Computed values

crystal	case	functional	remark	relative electronic energy of the singlet (triplet = 0) [eV]
gaseous MoClBr3	name: tribromochloromolybdenum	ωB97M-V//ωB97X-D3(BJ)	the singlet is spin-contaminated, so the true gap is probably about twice this	0.32
gaseous RhCp(OH2)	name: aqua(cyclopentadienyl)rhodium	B2GP-PLYP-D3(BJ)//ωB97X-D3(BJ)	the singlet is spin-contaminated, so the true gap is probably about twice this	0.26